solid In2(C7H17N2O)2(Me)4 (C7H17N2O has SMILES CN(C)CC([O-])CN(C)C), molecular crystal, space group P-1, 1 formula unit per primitive cell, an ordered model of a disordered crystal / rev-vdW-DF2 / ρ: 1.536 g/cm^3 / lowest non-acoustic phonon frequency at the Gamma point: 23 cm-1
tetragonal (P42/nmc) ZrO2 with S on 3.12% of the anion sites, variable-cell relaxation to zero stress, Zr32O62S2 supercell / r2SCAN+rVV10 (remark: the tetragonal cell is distorted, and is tetragonal only on average) / mass density: 5.945 g/cm^3 / effective polar phonon wavenumber: 199 cm-1
ZrN (No. 225), randomly distributed substitutional H on N sites, 5.8 defects per 100 lattice sites, i.e. 12% of the N sublattice / GGA-PBEsol / ρ: 7.29 g/cm^3 / ΔV/V0 vs. the defect-free crystal with equal site count (uncertainty ≥ 0.5 percentage points): 0.0 %
tetragonal (P42/nmc) HfO2 with Ca on 6.25% of the cation sites and compensating vacancies on 3.12% of the O sites, clamped to the polar phase's (001) plane at -2% biaxial strain, in its own lowest orientation, one quasi-random Hf30Ca2O62 cell / r2SCAN+rVV10 (remark: the tetragonal cell is distorted, and is tetragonal only on average) / mass density: 10.257 g/cm^3 / effective polar phonon wavenumber: 287 cm-1